{"compound": "cubic Ir", "space_group": "Fm-3m", "system": "substitutional Ta on the Ir site at the 1/2⟨110⟩ 60° dislocation, dislocation with b = 1/2⟨110⟩ lying along ⟨110⟩ in the (111) slip plane, defect–image distance 8.1 Å along the line", "method": "GGA-PBEsol", "shortest interatomic distance to Ta in the bulk crystal [Å]": 2.68, "Lowdin charge of Ta, bulk [e]": 0.09}